Computed values

At the r²SCAN level, a (010) slab of AlZn₂PN₄ in #7 shows an ionization energy of 5.32 eV.
At the r²SCAN level, a (001) slab of HfSrN₂ in #129 shows an ionization energy of 2.62 eV.
According to r2SCAN+rVV10, a (010) slab of Ga₃InSe₅ in #24 has an ionization energy of 5.63 eV.
At the r²SCAN level, the (001) surface of NaNi2AlO6 in C2/m (no spin) shows an ionization energy of 4.82 eV.
According to r²SCAN, a (100) slab of SbO₂F in #15 has an ionization energy of 8.87 eV.
According to r²SCAN, a (100) slab of BiK₃O₃ in #217 has an ionization energy of 3.68 eV.
At the r²SCAN level, a (010) slab of Ta₁₆Ca₇TeO₄₈ in #8 shows an ionization energy of 5.02 eV.
At the r²SCAN level, a (001) slab of ZnCu₂GeO₄ in #13 shows an ionization energy of 4.91 eV.